Relaxed structures from a DFT study of the reaction Ta-O + HBr → Ta-Br + H-O of one molecule with one Ta-O bond in amorphous Ta2O5

They can include metastable forms, forms that only their symmetry keeps from distorting, and reference structures, such as a clean host or a free molecule. Many lattices were held, and may come from another functional. Learned potentials proposed many of the starting structures, and made any amorphous part.

A cell of the film after the reaction (1 Br, 1 H, 75 O and 30 Ta atoms), relaxed in r2SCAN+rVV10:
107
Lattice="11.6248 -0.4066 0.183 -0.3969 11.5827 -0.0749 0.1841 -0.0758 10.8159" pbc="T T T"
O 0.358 11.32 0.168
O 3.822 11.358 0.28
O 0.5 7.712 0.362
O 11.079 4.948 0.487
Ta 4.878 7.57 0.534
O 7.264 4.013 0.609
O 4.326 4.011 0.88
O 9.801 9.324 1.005
O 5.759 6.004 1.062
O 3.037 7.275 1.081
O 1.545 3.779 1.185
Ta 10.738 -0.329 1.285
Ta 10.276 7.603 1.278
O 3.27 1.879 1.402
O 9.405 3.563 1.489
O 11.166 1.535 1.636
O 2.187 9.832 1.731
Ta 11.383 3.376 1.846
O 8.978 6.357 2.04
Ta 1.621 8.059 2.126
Ta 3.466 -0.04 2.17
O 5.187 8.441 2.166
O 6.013 2.409 2.284
Ta 7.681 3.23 2.399
O 7.222 10.796 2.467
Ta 4.279 3.139 2.719
O 11.305 7.757 2.846
O 1.495 6.203 2.853
O 9.904 10.97 3.035
O 4.458 10.744 3.056
O 2.021 0.356 3.346
O 8.524 1.822 3.355
O -0.081 4.118 3.449
O 7.58 8.311 3.438
Ta 6.009 9.634 3.394
O 7.7 4.631 3.547
O 4.199 1.471 3.72
O 2.57 3.388 3.822
Ta 8.721 0.054 3.94
O 4.973 4.468 3.854
Ta 8.061 6.576 3.876
O 1.762 8.707 4.047
Ta 1.599 4.999 4.297
H -0.148 6.826 4.405
O 3.133 6.014 4.79
O 6.918 10.818 4.93
Ta 2.677 1.296 4.985
O 6.55 6.394 5.04
O 0.116 6.197 5.112
O 9.385 6.638 5.121
O 5.487 8.893 5.119
O 0.86 1.769 5.279
O 9.72 0.409 5.474
Ta 4.877 5.651 5.476
Ta 1.25 9.507 5.625
O 2.244 11.16 5.692
O 11.257 10.324 6.129
O 8.559 9.233 6.309
O 3.946 1.927 6.379
O 11.36 7.966 6.501
Ta 6.653 9.519 6.552
Ta 11.149 0.782 6.686
Br 1.594 4.218 6.742
O 5.069 4.286 6.666
O 7.036 2.318 6.768
Ta 10.4 6.076 6.821
O 2.409 8.696 6.819
O 9.137 4.706 6.978
O 4.462 6.891 6.959
O 10.134 2.282 7.236
Ta 10.113 9.273 7.452
Ta 5.3 2.556 7.601
O 4.874 9.725 7.626
O 7.062 11.032 7.581
O 9.44 7.341 7.847
O 0.887 0.916 7.875
Ta 8.477 3.043 7.87
O 6.823 7.997 7.857
O 10.079 -0.369 7.99
Ta 3.73 8.147 8.075
O 11.497 5.721 8.409
O 5.234 0.934 8.637
O 0.005 9.936 8.572
O 6.736 3.69 8.774
O 2.762 10.535 8.827
O 8.362 1.568 9.109
O 2.306 7.295 9.063
Ta 1.139 11.349 9.143
O 8.874 9.343 9.171
Ta 8.516 -0.275 9.272
O 4.406 3.424 9.289
Ta 7.924 7.631 9.325
O 9.489 3.869 9.434
Ta 4.723 10.827 9.446
O 4.918 6.2 9.629
Ta 0.982 6.165 9.735
O 2.302 1.582 9.825
O 2.002 4.632 9.768
O 7.613 5.744 9.821
O 4.451 8.777 9.871
O 6.51 10.804 10.108
Ta 5.814 4.704 10.268
O 9.717 6.793 10.388
Ta 2.968 3.061 10.634
O 6.879 8.169 10.725
O 9.622 0.028 10.889
Ta 9.153 4.897 10.865

A cell of the film with the gas or its products, at a minimum along the reaction's path (1 Br, 1 H, 75 O and 30 Ta atoms), relaxed in r2SCAN+rVV10:
107
Lattice="11.6248 -0.4066 0.183 -0.3969 11.5827 -0.0749 0.1841 -0.0758 10.8159" pbc="T T T"
O 0.343 11.287 0.096
O 3.874 11.396 0.239
O 0.498 7.734 0.315
O 11.099 4.928 0.434
O 7.278 4.013 0.546
Ta 4.922 7.58 0.469
O 4.318 4.055 0.826
O 9.714 9.337 0.903
O 5.793 6.013 1.005
O 3.072 7.333 1.059
Ta 10.726 -0.344 1.205
O 1.56 3.766 1.153
Ta 10.272 7.651 1.246
O 3.294 1.913 1.349
O 9.407 3.573 1.442
O 11.171 1.515 1.562
O 2.211 9.912 1.651
Ta 11.383 3.355 1.773
O 9.019 6.383 2.02
Ta 3.513 0.024 2.12
Ta 1.647 8.158 2.057
O 5.241 8.464 2.097
O 5.979 2.504 2.266
Ta 7.671 3.255 2.35
O 7.24 10.809 2.396
Ta 4.224 3.225 2.679
O 11.352 7.993 2.738
O 1.447 6.271 2.804
O 4.489 10.782 3.009
O 9.911 10.962 2.961
O 2.048 0.391 3.309
O 8.504 1.827 3.287
Ta 6.035 9.651 3.336
O 7.613 8.325 3.414
O 7.69 4.66 3.493
O 4.211 1.531 3.65
O 11.521 3.702 3.555
O 2.558 3.442 3.81
O 4.93 4.606 3.764
Ta 8.09 6.587 3.847
Ta 8.738 0.064 3.868
O 1.869 8.729 3.969
Ta 1.509 5.093 4.207
Ta 2.719 1.299 4.935
O 3.043 5.956 4.93
O 6.965 10.819 4.87
O 6.583 6.415 5.029
O 9.469 6.598 5.038
O 5.501 8.912 5.061
O 9.782 0.459 5.373
O 0.954 1.889 5.359
O 0.231 5.747 5.445
Ta 4.885 5.679 5.436
Ta 1.273 9.502 5.538
O 2.259 11.166 5.638
O 11.289 10.316 6.048
O 8.596 9.226 6.236
O 4.068 1.876 6.286
O 11.404 7.929 6.382
Ta 6.687 9.506 6.491
Ta 11.162 0.771 6.638
O 5.085 4.295 6.594
O 7.088 2.331 6.694
Ta 10.467 6.049 6.699
O 2.425 8.72 6.752
O 9.133 4.722 6.933
O 4.467 6.909 6.941
Br 1.89 3.885 7.009
O 10.201 2.296 7.202
Ta 10.15 9.244 7.379
Ta 5.369 2.544 7.535
H 2.587 5.039 7.49
O 7.093 11.03 7.501
O 4.917 9.732 7.581
O 0.908 0.904 7.836
Ta 8.523 3.073 7.808
O 9.526 7.356 7.822
O 6.873 7.981 7.776
O 10.108 -0.38 7.911
Ta 3.729 8.188 8.032
O 11.547 5.668 8.365
O 0.049 9.923 8.485
O 5.284 0.944 8.588
O 6.766 3.693 8.708
O 2.799 10.528 8.781
O 8.388 1.567 9.02
O 2.315 7.305 9.003
O 8.901 9.355 9.096
Ta 1.165 11.339 9.09
Ta 8.541 -0.273 9.192
O 4.435 3.422 9.236
Ta 7.984 7.623 9.24
O 9.516 3.862 9.39
Ta 4.758 10.838 9.401
O 4.936 6.201 9.583
Ta 0.966 6.196 9.709
O 2.315 1.582 9.791
O 2.047 4.692 9.782
O 7.644 5.743 9.759
O 4.468 8.794 9.827
O 6.544 10.799 10.042
Ta 5.839 4.707 10.211
O 9.759 6.785 10.35
Ta 2.983 3.081 10.578
O 6.909 8.16 10.633
O 9.628 0.058 10.81
Ta 9.178 4.9 10.813

A cell of the film with the gas or its products, at a minimum along the reaction's path (1 Br, 1 H, 75 O and 30 Ta atoms), relaxed in r2SCAN+rVV10:
107
Lattice="11.6248 -0.4066 0.183 -0.3969 11.5827 -0.0749 0.1841 -0.0758 10.8159" pbc="T T T"
O 0.287 11.263 0.102
O 0.463 7.665 0.324
O 3.899 11.36 0.316
O 11.085 4.871 0.431
Ta 4.918 7.555 0.497
O 7.257 4.001 0.613
O 4.275 4.004 0.861
O 9.641 9.286 0.891
O 1.449 3.645 1.021
O 5.76 5.983 1.083
O 3.064 7.316 1.089
Ta 10.278 11.166 1.171
Ta 10.258 7.627 1.282
O 3.237 1.858 1.435
O 9.372 3.55 1.487
O 2.205 9.941 1.63
O 11.091 1.446 1.672
Ta 11.325 3.293 1.779
Ta 1.617 8.187 1.994
O 9.034 6.357 2.089
O 5.203 8.545 2.078
Ta 3.49 0.022 2.21
O 5.952 2.441 2.306
Ta 7.63 3.203 2.399
O 7.269 10.812 2.431
Ta 4.19 3.224 2.738
O 11.345 8.152 2.712
O 1.295 6.391 2.813
O 9.903 10.868 3.014
O 4.53 10.874 3.063
O 8.5 1.801 3.334
Ta 6.045 9.671 3.344
O 7.545 8.284 3.421
O 2.482 3.73 3.473
O 11.516 3.751 3.543
O 7.62 4.627 3.527
O 2.113 0.132 3.562
O 4.076 1.6 3.79
Ta 8.773 0.046 3.935
Ta 8.003 6.546 3.879
O 4.904 4.435 3.998
O 1.928 8.706 3.958
Ta 1.437 5.161 4.172
H 3.041 7.308 4.427
O 3.178 6.345 4.558
O 6.997 10.806 4.91
O 6.461 6.397 5.05
O 9.346 6.582 5.096
O 5.47 8.953 5.071
Ta 2.765 1.124 5.173
O 9.86 0.528 5.387
O 1.058 1.862 5.423
O 0.115 5.763 5.404
Ta 1.232 9.475 5.514
Ta 4.843 5.606 5.581
O 2.347 11.032 5.912
O 11.309 10.322 6.052
O 11.356 7.921 6.331
O 8.582 9.209 6.25
O 4.086 1.854 6.437
Br 2.412 4.422 6.544
Ta 6.647 9.477 6.527
Ta 11.209 0.796 6.703
O 5.369 4.296 6.745
Ta 10.406 6.012 6.727
O 2.313 8.603 6.743
O 7.144 2.247 6.775
O 9.092 4.683 6.975
O 4.411 6.938 6.977
O 10.282 2.314 7.287
Ta 10.135 9.234 7.361
O 7.09 10.999 7.528
Ta 5.432 2.514 7.633
O 4.904 9.7 7.607
O 6.883 7.949 7.792
O 10.123 -0.391 7.912
O 0.946 0.864 7.89
Ta 8.546 3.024 7.878
O 9.538 7.347 7.855
Ta 3.635 8.214 8.062
O 11.533 5.607 8.35
O 0.045 9.876 8.485
O 5.307 0.89 8.674
O 6.821 3.584 8.838
O 2.794 10.365 8.838
O 8.459 1.509 9.064
O 2.303 7.261 9.08
O 8.905 9.329 9.099
Ta 1.173 11.25 9.118
Ta 8.543 -0.335 9.216
O 4.465 3.391 9.277
Ta 7.984 7.586 9.265
O 9.517 3.842 9.447
Ta 4.755 10.795 9.486
O 4.946 6.155 9.641
O 2.023 4.551 9.665
Ta 0.971 6.074 9.679
O 2.445 1.45 9.798
O 7.622 5.706 9.787
O 4.474 8.742 9.852
O 6.554 10.729 10.073
Ta 5.834 4.666 10.273
O 9.721 6.756 10.387
Ta 2.984 3.003 10.574
O 6.918 8.114 10.665
O 9.585 0.014 10.862
Ta 9.155 4.882 10.861

A cell of the film after the reaction (1 Br, 1 H, 75 O and 30 Ta atoms), relaxed in r2SCAN+rVV10:
107
Lattice="11.6248 -0.4066 0.183 -0.3969 11.5827 -0.0749 0.1841 -0.0758 10.8159" pbc="T T T"
O 0.299 11.25 0.108
O 0.467 7.664 0.326
O 3.879 11.364 0.3
O 11.088 4.875 0.429
Ta 4.922 7.553 0.499
O 7.264 3.996 0.609
O 4.28 4.011 0.864
O 9.655 9.291 0.904
O 1.478 3.69 1.05
O 5.77 5.982 1.079
O 3.066 7.31 1.083
Ta 10.292 11.174 1.172
Ta 10.259 7.626 1.281
O 3.244 1.866 1.425
O 9.382 3.556 1.491
O 11.121 1.458 1.641
O 2.206 9.924 1.645
Ta 11.341 3.304 1.777
Ta 1.619 8.167 2
O 9.027 6.36 2.085
O 5.21 8.525 2.088
Ta 3.486 0.019 2.196
O 5.957 2.451 2.305
Ta 7.638 3.208 2.398
O 7.261 10.812 2.438
Ta 4.192 3.218 2.735
O 11.345 8.116 2.723
O 1.322 6.363 2.818
O 9.906 10.891 3.012
O 4.513 10.849 3.057
O 8.505 1.805 3.337
O 7.551 8.291 3.43
Ta 6.037 9.668 3.351
O 2.087 0.194 3.51
O 2.485 3.67 3.535
O 11.519 3.74 3.548
O 7.621 4.631 3.526
O 4.106 1.579 3.771
Ta 8.766 0.048 3.936
Ta 8.007 6.551 3.876
O 4.899 4.444 3.988
O 1.918 8.697 3.967
Ta 1.442 5.136 4.186
H 3.029 7.299 4.435
O 3.173 6.337 4.572
O 6.986 10.808 4.913
O 6.465 6.399 5.048
Ta 2.754 1.149 5.136
O 9.351 6.583 5.094
O 5.468 8.947 5.077
O 9.844 0.509 5.4
O 1.04 1.869 5.42
O 0.116 5.759 5.402
Ta 1.231 9.469 5.522
Ta 4.847 5.609 5.576
O 2.336 11.05 5.854
O 11.306 10.316 6.056
O 11.357 7.915 6.342
O 8.582 9.211 6.255
O 4.078 1.866 6.415
Ta 6.65 9.48 6.528
Br 2.406 4.43 6.569
Ta 11.205 0.791 6.702
O 5.37 4.298 6.738
Ta 10.405 6.01 6.724
O 7.137 2.243 6.773
O 2.325 8.622 6.75
O 9.091 4.68 6.974
O 4.416 6.937 6.977
O 10.273 2.308 7.284
Ta 10.134 9.232 7.369
O 7.089 10.997 7.537
Ta 5.422 2.514 7.621
O 4.905 9.704 7.609
O 6.88 7.95 7.792
O 10.124 -0.394 7.923
O 0.947 0.858 7.883
Ta 8.54 3.021 7.876
O 9.532 7.343 7.854
Ta 3.645 8.211 8.067
O 11.53 5.609 8.349
O 0.045 9.875 8.491
O 5.296 0.892 8.662
O 6.815 3.583 8.834
O 2.794 10.377 8.83
O 8.454 1.509 9.067
O 2.302 7.264 9.076
O 8.903 9.326 9.106
Ta 1.173 11.253 9.12
Ta 8.545 -0.334 9.223
O 4.461 3.387 9.28
Ta 7.982 7.583 9.264
O 9.517 3.839 9.444
Ta 4.758 10.798 9.478
O 4.947 6.154 9.64
O 2.016 4.554 9.666
Ta 0.97 6.08 9.676
O 2.41 1.467 9.808
O 7.625 5.704 9.786
O 4.475 8.746 9.854
O 6.551 10.741 10.083
Ta 5.835 4.664 10.273
O 9.724 6.756 10.386
Ta 2.981 3.013 10.576
O 6.917 8.117 10.664
O 9.592 0.015 10.866
Ta 9.159 4.879 10.858

A cell of the film with the gas or its products, at a minimum along the reaction's path (1 Br, 1 H, 75 O and 30 Ta atoms), relaxed in r2SCAN+rVV10:
107
Lattice="11.4141 -0.3485 -0.2164 -0.3485 11.3218 0.1298 -0.2164 0.1297 11.1286" pbc="T T T"
O 3.36 2.219 0.006
O 9.531 10.355 -0.019
O 10.351 6.475 0.107
O 8.594 4.303 0.236
Ta 0.303 0.058 0.496
Ta 8.536 0.564 0.516
Ta 4.984 10.034 0.482
O 6.115 5.503 0.686
O 6.818 10.747 1.028
O -0.107 3.709 1.109
O 7.793 2.055 1.343
Ta 6.886 3.809 1.323
Ta 10.325 4.919 1.275
O 10.291 0.775 1.426
O 8.589 8.261 1.388
O 5.192 3.023 1.552
O 5.054 8.575 1.76
O 1.476 1.677 1.909
Ta 3.345 2.552 1.914
O 4.211 11.184 1.931
O 2.734 4.275 2.113
O 0.578 10.448 2.167
O 0.554 5.906 2.254
Ta -0.084 2.527 2.725
O 9.856 3.523 2.759
O 9.243 5.926 2.754
O 2.173 7.946 2.787
O 10.813 8.004 2.849
Ta 2.361 6.017 2.899
O 7.221 4.311 3.034
O 4.256 6.326 2.991
Ta 8.969 7.904 3.277
Ta 5.271 7.911 3.484
O 3.745 1.792 3.565
Ta 1.061 9.264 3.573
Ta 4.576 -0.023 3.73
O 7.067 7.461 3.661
O 10.54 0.988 3.884
O 8.727 9.801 3.858
O 5.333 9.78 4.013
O 0.825 3.398 4.142
O 2.482 10.468 4.052
Ta 8.86 4.521 4.187
O 6.237 1.046 4.251
O 2.05 5.735 4.716
O 8.437 2.828 4.904
O -0.179 10.003 4.951
O 10.556 4.844 5.077
O 4.14 7.885 5.139
Ta 9.661 10.868 5.069
H 1.949 0.24 5.156
O 9.49 7.503 5.189
O 7.846 5.42 5.537
O 1.306 8.129 5.558
Ta 7.017 1.877 5.675
O 4.277 0.002 5.8
Ta 0.8 4.366 5.846
O 8.655 0.528 6.017
O 5.681 3.147 6.102
O 2.561 3.391 6.172
Ta 2.93 6.986 6.206
Br 1.228 0.839 6.266
O 4.185 5.489 6.324
Ta -0.293 8.76 6.636
O 9.831 9.786 6.717
Ta 8.586 6.594 6.811
Ta 4.117 3.735 7.028
O 7.347 7.897 7.089
O 6.528 0.707 7.233
O -0.057 3.444 7.195
O 1.523 5.702 7.176
O 10.361 6.982 7.457
Ta 4.413 11.236 7.648
O 7.996 2.652 7.697
O 5.201 9.531 7.865
O 3.104 7.438 8.016
O 0.79 9.315 8.046
Ta 8.549 0.707 8.053
O 4.253 1.844 8.079
O 10.344 1.02 8.174
O 8.17 5.349 8.273
O 2.741 10.786 8.632
O 1.803 2.166 8.747
O 7.703 10.313 8.692
O 3.848 4.601 8.752
Ta 6.63 8.674 8.813
Ta 0.087 2.944 9.102
O 5.856 6.827 9.1
Ta 2.122 6.071 9.189
Ta 8.118 3.781 9.27
O 9.952 3.6 9.467
O 1.047 4.593 9.591
O 8.401 8.024 9.605
Ta 3.159 1.233 9.67
Ta 1.613 9.465 9.795
O 8.149 1.473 9.911
O 6.246 3.869 9.938
O 1.227 7.537 9.916
O 4.868 0.272 10.138
Ta 5.115 5.508 10.117
O 5.924 9.101 10.472
O -0.011 1.772 10.612
O 3.375 6.091 10.66
O 1.489 11.324 10.71
O 3.184 9.278 10.817
O -0.129 9.592 10.82
Ta 9.488 8.357 11.015

A cell of the film after the reaction (1 Br, 1 H, 75 O and 30 Ta atoms), relaxed in r2SCAN+rVV10:
107
Lattice="11.4141 -0.3485 -0.2164 -0.3485 11.3218 0.1298 -0.2164 0.1297 11.1286" pbc="T T T"
O 3.409 2.196 0.004
O 10.372 6.518 0.131
O 8.564 4.337 0.264
Ta 0.297 0.093 0.46
Ta 4.96 10.08 0.477
Ta 8.526 0.571 0.565
O 6.06 5.49 0.73
O 11.274 3.358 0.882
O 6.805 10.758 1.071
Ta 10.34 4.954 1.3
O 10.313 0.748 1.423
O 7.821 2.073 1.399
Ta 6.883 3.821 1.368
O 8.732 8.355 1.441
O 5.217 2.973 1.619
O 4.556 -0.06 1.783
O 5.012 8.595 1.753
O 1.464 1.616 1.888
Ta 3.379 2.447 1.921
O 0.637 10.325 2.034
O 2.766 4.186 2.085
O 0.582 5.855 2.271
O 2.232 7.833 2.59
Ta -0.079 2.541 2.701
O 9.856 3.548 2.765
O 9.257 5.956 2.755
Ta 2.431 5.915 2.865
O 4.306 6.297 3.01
O 10.883 7.939 3.009
O 7.224 4.35 3.066
Ta 9.001 7.981 3.339
Ta 1.168 9.148 3.396
Ta 5.297 7.926 3.463
O 3.721 1.734 3.606
O 7.109 7.504 3.643
Ta 4.585 -0.057 3.746
O 10.435 1.075 3.839
O 5.42 9.794 3.994
O 8.922 9.818 3.962
O 2.61 10.273 3.956
O 0.845 3.397 4.108
Ta 8.895 4.563 4.188
O 6.248 1.057 4.277
O 2.104 5.687 4.689
O 8.446 2.873 4.923
O 0.078 10.101 4.901
O 10.609 4.864 5.036
O 4.161 7.893 5.103
O 9.517 7.477 5.226
Ta 9.727 11.037 5.193
H 0.748 10.738 5.308
O 1.327 8.048 5.508
O 7.881 5.427 5.582
Ta 7.022 1.917 5.677
O 4.24 -0.026 5.782
Ta 0.82 4.345 5.834
O 8.678 0.58 6.069
O 5.674 3.166 6.097
O 2.563 3.367 6.177
Ta 2.962 6.968 6.175
Br 0.927 0.984 6.305
O 4.211 5.478 6.31
Ta -0.249 8.654 6.604
O 9.914 9.708 6.639
Ta 8.587 6.6 6.86
Ta 4.114 3.734 7.037
O 1.549 5.694 7.149
O 7.339 7.901 7.109
O 6.515 0.712 7.213
O -0.121 3.57 7.231
O 10.388 6.952 7.492
Ta 4.4 11.239 7.624
O 7.933 2.693 7.751
O 5.18 9.535 7.87
O 3.123 7.431 7.983
O 0.853 9.271 7.966
Ta 8.475 0.757 8.132
O 4.254 1.848 8.053
O 10.257 1.098 8.243
O 8.157 5.387 8.333
O 2.717 10.822 8.592
O 7.691 10.32 8.676
O 1.825 2.291 8.769
O 3.84 4.619 8.753
Ta 6.609 8.685 8.826
Ta 0.062 3.002 9.092
O 5.836 6.846 9.148
Ta 2.12 6.089 9.168
Ta 8.092 3.819 9.327
O 9.923 3.608 9.516
Ta 3.137 1.26 9.634
O 0.997 4.661 9.595
O 8.372 8.024 9.626
Ta 1.615 9.492 9.746
O 1.237 7.569 9.883
O 8.083 1.493 9.97
O 6.212 3.88 9.972
O 4.86 0.279 10.109
Ta 5.087 5.515 10.147
O 5.922 9.15 10.484
O 0.013 1.8 10.597
O 3.341 6.096 10.67
O -0.154 9.63 10.705
O 1.482 11.349 10.661
O 3.17 9.315 10.795
Ta 9.512 8.394 10.983
O 9.308 10.527 11.06

A cell of the film after the reaction (1 Br, 1 H, 75 O and 30 Ta atoms), relaxed in r2SCAN+rVV10:
107
Lattice="10.9757 0.3254 0.1783 0.3258 10.6961 0.3065 0.1779 0.3026 11.4036" pbc="T T T"
O 0.897 0.086 0.127
O 1.185 4.626 0.302
O 10.441 2.649 0.525
Ta 4.558 6.046 0.536
Ta 8.814 6.66 0.503
O 7.246 2.245 0.551
O 6.382 10.318 1.062
O 2.094 7.483 1.313
O 3.47 4.861 1.43
O 10.583 6.973 1.376
O 7.663 7.871 1.431
O 4.794 1.738 1.509
O 8.209 5.177 1.637
Ta 0.321 0.946 1.69
O 9.255 0.873 1.748
O 1.665 2.223 1.758
Ta 5.897 8.681 1.814
Ta 1.812 4.087 2.075
O 4.062 9.16 2.249
O 5.247 6.678 2.398
Ta 2.35 8.485 2.869
O 1.523 10.153 2.941
O 11.033 4.783 2.968
O 6.064 3.923 3.107
Ta 5.098 2.365 3.232
O 3.323 3.235 3.28
Ta 7.876 4.758 3.379
Ta 8.567 1.072 3.644
O 6.641 1.214 3.621
O 10.616 1.542 3.71
O 8.533 3.089 3.727
O 2.107 5.194 3.738
O 0.772 7.469 3.69
O 6.283 8.758 3.784
O 3.366 7.648 4.247
O 9.174 5.941 4.26
Ta 11.184 6.121 4.422
O 8.954 9.926 4.411
Ta 4.95 6.633 4.471
O 6.828 5.95 4.617
O 1.361 2.546 4.771
O 4.329 2.297 5.144
Ta 2.727 3.803 5.13
O 4.223 5.136 5.251
O 4.811 10.537 5.329
Ta 0.265 1.089 5.437
O 9.156 1.121 5.526
Ta 6.225 9.336 5.59
O 1.029 4.931 5.855
O 2.06 0.473 6.036
O 5.295 7.76 6.014
O 11.25 10.14 5.992
O 10.288 6.944 6.102
O 8.019 8.288 6.122
Ta 8.189 6.315 6.269
O 8.91 4.489 6.375
Ta 9.438 9.806 6.368
Ta 3.773 0.934 6.511
O 7.409 10.601 6.571
O 2.941 3.007 6.964
O 10.668 2.412 7.09
H 5.746 2.786 7.128
O 6.563 5.78 7.127
O 2.281 6.507 7.199
O 7.834 2.167 7.42
Ta 0.408 6.212 7.489
O 5.344 2.036 7.604
O 5.304 10.115 7.746
Ta 9.161 3.379 7.858
O 10.586 8.479 7.941
Ta 6.844 0.648 8.136
O 8.606 6.488 8.135
O 9.277 10.629 8.194
O 3.15 1.026 8.442
O 4.424 4.781 8.53
O 10.786 4.861 8.464
O 3.319 8.47 8.673
Ta 3.303 6.389 8.812
O 0.864 10.624 8.762
Ta 3.375 3.09 8.902
O 7.69 4.134 9.059
Ta 6.88 5.786 9.056
O 5.222 7.125 9.09
O 2.187 4.541 9.315
O 1.131 6.643 9.341
Br 7.524 8.955 9.348
Ta 4.858 9.119 9.531
Ta 10.501 9.661 9.518
O 9.898 2.872 9.693
O 7.502 1.472 9.853
O 1.737 2.292 9.912
O 5.807 11.012 9.958
Ta 2.16 10.954 10.102
Ta 0.349 3.953 10.226
O 4.584 2.682 10.329
O 7.768 6.66 10.532
O 1.21 9.009 10.494
O 10.101 8.112 10.636
O 3.669 10.002 10.746
O 3.168 6.667 10.753
O 5.766 5.276 10.927
O 10.025 5.439 10.936
O 9.814 10.857 10.922
Ta 5.898 1.577 11.191
Ta 9.053 1.889 11.195
Ta 1.087 7.221 11.25
O 5.364 8.234 11.483

A cell of the film with the gas or its products, at a minimum along the reaction's path (1 Br, 1 H, 75 O and 30 Ta atoms), relaxed in r2SCAN+rVV10:
107
Lattice="11.6248 -0.4066 0.183 -0.3969 11.5827 -0.0749 0.1841 -0.0758 10.8159" pbc="T T T"
O 3.686 11.32 0.287
O 7.208 4.009 0.626
O 0.255 6.602 0.653
Ta 5.018 7.823 0.741
O 9.739 9.058 0.67
H 1.025 10.259 0.821
O 4.187 4.183 0.876
O 5.741 6.116 0.916
Ta 9.723 10.931 0.94
O 1.278 3.291 1.058
O 3.482 1.955 1.42
Ta 10.521 7.464 1.394
O 10.252 1.49 1.718
Ta 11.123 3.14 1.726
O 9.354 4.204 1.72
O 3.331 7.462 1.665
O 7.812 11.163 1.975
O 5.582 8.895 2.094
Ta 3.777 0.173 2.278
O 2.737 9.952 2.39
O 6.02 2.852 2.542
O 0.177 8.601 2.463
Ta 7.63 3.799 2.622
O 9.346 6.821 2.592
Ta 4.215 3.354 2.749
Ta 1.999 8.254 2.829
O 10.13 10.848 2.779
O 5.122 11.362 2.755
O -0.088 4.157 3.249
O 1.539 6.363 3.297
O 7.827 8.699 3.33
Ta 6.551 10.184 3.258
O 2.167 0.532 3.355
Ta 9.232 0.62 3.512
O 8.517 2.449 3.543
O 7.507 5.326 3.622
O 4.252 1.676 3.807
O 2.53 3.452 3.816
O 4.788 4.911 3.752
Ta 8.158 7.12 4.271
Ta 1.372 4.909 4.388
O 7.965 -0.226 4.577
O 10.586 0.976 4.713
O 2.082 8.678 4.678
O 5.679 9.504 4.866
Ta 2.652 1.347 5.03
O 9.675 6.385 5.084
O 6.446 6.96 5.231
O 2.878 5.589 5.474
Ta 4.757 5.733 5.493
O 1.084 2.136 5.652
O 0.178 5.212 5.8
O 2.151 11.235 5.85
O 8.474 8.59 5.869
O 11.19 10.303 5.918
Ta 1.27 9.526 6.196
O 11.351 7.864 6.321
O 3.839 2.148 6.397
Ta 11.093 0.765 6.52
O 6.797 2.476 6.497
Ta 6.164 8.776 6.56
O 5.106 4.478 6.712
O 4.564 7.274 6.748
Ta 10.446 5.908 6.765
O 9.922 2.183 6.929
O 8.989 4.732 6.997
Ta 9.898 9.154 7.042
O 6.956 10.304 7.213
O 9.394 11.108 7.312
O 2.302 8.508 7.393
Ta 5.226 2.593 7.589
Ta 8.311 3.002 7.604
O 4.727 9.422 7.825
O 9.646 7.288 7.924
O 6.955 7.587 7.934
O 0.541 1.157 7.98
O 0.103 10.03 8.035
Ta 3.734 7.721 8.443
O 5.181 0.913 8.508
O 7.976 1.301 8.462
O 11.415 5.481 8.474
O 2.634 10.831 8.603
O 6.655 3.66 8.705
O 8.887 9.318 8.833
Ta 7.858 11.124 8.786
Ta 1.303 -0.095 9.103
O 4.422 3.394 9.333
O 9.19 3.419 9.306
O 4.828 6.183 9.35
O 2.248 6.897 9.346
Ta 4.439 10.851 9.35
Ta 8.145 7.536 9.364
O 1.974 4.218 9.565
O 7.589 5.65 9.717
O 2.444 1.414 9.828
Ta 0.846 5.671 9.769
O 6.296 10.713 9.781
O 4.269 8.72 10.066
Ta 5.756 4.758 10.183
O 9.276 -0.024 10.407
Ta 2.961 2.942 10.636
Ta 9.078 4.628 10.646
O 9.682 6.523 10.592
O 6.977 8.184 10.625
Br 1.414 9.137 10.677
O 0.334 0.021 10.757
O 11.091 3.986 10.78
